DFT results

gas-phase DEA reaction PFBr + e⁻ → PBr⁻ + F
functional: PBE0-D3(BJ)//ωB97X-D3(BJ)
remark: not checked against measurements
thermochemical threshold energy at 0 K: 3.49 eV

neutral loss of CO on electron ionization of gaseous Pt(C2H4)(CO)3 (products: Pt(C2H4)(CO)2⁺ + CO + 2 e⁻)
functional: ωB97M-V//ωB97X-D3(BJ)
remark: not checked against measurements
thermochemical threshold energy at 0 K: 8.43 eV

O-atom loss on electron ionization of gaseous B(O)H (products: BH⁺ + O + 2 e⁻)
functional: r²SCAN-D4//ωB97X-D3(BJ)
remark: not checked against measurements
thermochemical threshold energy at 0 K: 19.21 eV

gas-phase dissociative ionization e⁻ + Ti(MeCp)Cl3 → TiCl3 + MeCp⁺ + 2 e⁻
functional: r²SCAN-D4//ωB97X-D3(BJ)
remark: not checked against measurements; a ground state's spin is unsure
thermochemical threshold energy at 0 K: 11.05 eV

the gas-phase dissociative electron attachment e⁻ + Y(iPr-fmd) → Y + iPr-fmd⁻, iPr-fmd: N,N'-diisopropylformamidinato
functional: PBE0-D3(BJ)//ωB97X-D3(BJ)
remark: not checked against measurements; an atom's spin-orbit lowering may be too small
thermochemical threshold energy at 0 K: 2.63 eV

the gas-phase dissociative ionization e⁻ + BF(NH2) → B(NH2)⁺ + F + 2 e⁻
functional: r²SCAN-D4//ωB97X-D3(BJ)
remark: not checked against measurements
thermochemical threshold energy at 0 K: 14.57 eV

the gas-phase dissociative ionization e⁻ + MoCl(CO)2 → MoCl(CO) + CO⁺ + 2 e⁻
functional: ωB97M-V//ωB97X-D3(BJ)
remark: not checked against measurements; a ground state's spin is unsure
thermochemical threshold energy at 0 K: 15.37 eV

gas-phase dissociative electron attachment e⁻ + GaH(NMe2)2 → Ga(NMe2)2⁻ + H
functional: ωB97M-V//ωB97X-D3(BJ)
remark: not checked against measurements
thermochemical threshold energy at 0 K: 1.81 eV

the gas-phase dissociative electron attachment e⁻ + BMe2(OH2) → BMe(OH2) + CH3⁻
functional: r²SCAN-D4//ωB97X-D3(BJ)
remark: not checked against measurements; a ligand is only loosely held, with no true bond
thermochemical threshold energy at 0 K: 3.59 eV

gas-phase dissociative ionization e⁻ + AsH(tBu) → AsH⁺ + tBu + 2 e⁻
functional: B2GP-PLYP-D3(BJ)//ωB97X-D3(BJ)
remark: not checked against measurements
thermochemical threshold energy at 0 K: 11.70 eV

F-atom loss on electron ionization of gaseous SnF4(CO) (products: SnF3(CO)⁺ + F + 2 e⁻)
functional: PBE0-D3(BJ)//ωB97X-D3(BJ)
remark: not checked against measurements
thermochemical threshold energy at 0 K: 13.32 eV

the gas-phase dissociative electron attachment e⁻ + Zn(dmae)2 → Zn(dmae) + dmae⁻, dmae: 2-dimethylaminoethoxo
functional: B2GP-PLYP-D3(BJ)//ωB97X-D3(BJ)
remark: not checked against measurements
thermochemical threshold energy at 0 K: 2.56 eV

gas-phase dissociative electron attachment e⁻ + Zr(allyl)Cl3 → Zr(allyl)Cl2⁻ + Cl
functional: B2GP-PLYP-D3(BJ)//ωB97X-D3(BJ)
remark: not checked against measurements
thermochemical threshold energy at 0 K: 3.10 eV

dissociative electron attachment to gas-phase RhF2Cl yielding Cl⁻ and RhF2
functional: CCSD(T)//ωB97X-D3(BJ)
remark: not checked against measurements
thermochemical threshold energy at 0 K: -1.54 eV

the gas-phase dissociative ionization e⁻ + WOF4(OMe2) → WOF4 + Me2O⁺ + 2 e⁻
functional: PBE0-D3(BJ)//ωB97X-D3(BJ)
remark: not checked against measurements
thermochemical threshold energy at 0 K: 10.41 eV

electron-induced dipolar dissociation of gaseous HfCl(OH)2 into Cl⁻ and Hf(OH)2⁺
functional: PBE0-D3(BJ)//ωB97X-D3(BJ)
remark: not checked against measurements
thermochemical threshold energy at 0 K: 8.11 eV

gas-phase dissociative electron attachment e⁻ + Si(O)MeCl → SiMeCl⁻ + O
functional: ωB97M-V//ωB97X-D3(BJ)
remark: not checked against measurements
thermochemical threshold energy at 0 K: 5.33 eV

gas-phase dissociative ionization e⁻ + Si(vinyl)F3 → SiF3 + C2H3⁺ + 2 e⁻
functional: PBE0-D3(BJ)//ωB97X-D3(BJ)
remark: not checked against measurements
thermochemical threshold energy at 0 K: 13.16 eV

electron-induced dipolar dissociation of gaseous SiHBr3 into Br⁻ and SiHBr2⁺
functional: r²SCAN-D4//ωB97X-D3(BJ)
remark: not checked against measurements
thermochemical threshold energy at 0 K: 8.21 eV

gas-phase electron-impact dissociative ionization Ru(OAc)3 + e⁻ → OAc⁺ (rearranged) + Ru(OAc)2 + 2e⁻
functional: PBE0-D3(BJ)//ωB97X-D3(BJ)
remark: not checked against measurements
thermochemical threshold energy at 0 K: 11.02 eV

the gas-phase dissociative electron attachment e⁻ + GeH2(NMe2) → GeH(NMe2) + H⁻
functional: B2GP-PLYP-D3(BJ)//ωB97X-D3(BJ)
remark: not checked against measurements
thermochemical threshold energy at 0 K: 1.11 eV

Cl-atom loss on electron ionization of gaseous SnCl2(OH) (products: SnCl(OH)⁺ + Cl + 2 e⁻)
functional: PBE0-D3(BJ)//ωB97X-D3(BJ)
remark: not checked against measurements
thermochemical threshold energy at 0 K: 11.51 eV

O-atom loss on electron ionization of gaseous ReO2(OH) (products: ReO(OH)⁺ + O + 2 e⁻)
functional: ωB97M-V//ωB97X-D3(BJ)
remark: not checked against measurements
thermochemical threshold energy at 0 K: 15.31 eV

gas-phase DEA reaction Si(SiH3)F3 + e⁻ → Si(SiH3)F2⁻ + F
functional: r²SCAN-D4//ωB97X-D3(BJ)
remark: not checked against measurements
thermochemical threshold energy at 0 K: 4.90 eV